Simulation summary

## cubic IrAl in #221, vacancy-mediated migration of vanadium, substituting for Ir, as a complex with a vacant Ir site
r2SCAN meta-GGA results
remark: not checked against measurements; the ideal crystal is unstable in this method
solute–vacancy binding energy (positive = attractive): 0.03 eV

## orthorhombic NiSi in #62, vacancy-mediated migration of antimony, Si sublattice, paired with V_Si, lattice parameters b < a < c
optB86b-vdW on r²SCAN geometries results
remark: not checked against measurements
solute–vacancy binding energy (positive = attractive): 0.49 eV

## hexagonal WC in #187, vacancy-mediated migration of tin, substituting for C, as a complex with a vacant C site
optB86b-vdW on r²SCAN geometries results
remark: not checked against measurements
solute–vacancy binding energy (positive = attractive): 0.40 eV

## hexagonal V$_{2}$AlC in #194, vacancy-mediated migration of bismuth, substituting for Al, as a complex with a vacant Al site
r2SCAN meta-GGA results
remark: not checked against measurements; may not be converged with the cell's size
solute–vacancy binding energy (positive = attractive): 0.70 eV

## orthorhombic TiSi in #62, vacancy-mediated migration of nickel, on the Si site, paired with a V_Si, axes b < c < a
PBEsol on r²SCAN geometries results
remark: not checked against measurements
solute–vacancy binding energy (positive = attractive): 0.11 eV

## cubic ScAl in #221, vacancy-mediated migration of beryllium, substituting for Al, as a complex with a vacant Al site
RPBE on r²SCAN geometries results
remark: not checked against measurements
solute–vacancy binding energy (positive = attractive): -0.05 eV

## hexagonal Ti$_{2}$AlN in #194, vacancy-mediated migration of germanium, substituting for Al, as a complex with a vacant Al site
r2SCAN meta-GGA results
remark: not checked against measurements
solute–vacancy binding energy (positive = attractive): 0.22 eV

## cubic RuSi in #221, vacancy-mediated migration of gold, substituting for Si, as a complex with a vacant Si site
optB86b-vdW on r²SCAN geometries results
remark: not checked against measurements; may not be converged with the cell's size
solute–vacancy binding energy (positive = attractive): -0.07 eV

## orthorhombic IrSi in #62, vacancy-mediated migration of bismuth, Si sublattice, paired with V_Si, lattice parameters b < a < c
r2SCAN meta-GGA results
remark: not checked against measurements
solute–vacancy binding energy (positive = attractive): 0.71 eV

## cubic AuAl$_{2}$ in #225, vacancy-mediated migration of tin, substituting for Al, as a complex with a vacant Al site
optB86b-vdW on r²SCAN geometries results
remark: not checked against measurements
solute–vacancy binding energy (positive = attractive): 0.36 eV

## orthorhombic RhSi in #62, vacancy-mediated migration of palladium, Rh sublattice, paired with V_Rh, lattice parameters b < a < c
PBEsol on r²SCAN geometries results
remark: not checked against measurements
solute–vacancy binding energy (positive = attractive): 0.23 eV

## cubic ZrC in #225, vacancy-mediated migration of iridium, substituting for C, as a complex with a vacant C site
r2SCAN meta-GGA results
remark: not checked against measurements
solute–vacancy binding energy (positive = attractive): 0.36 eV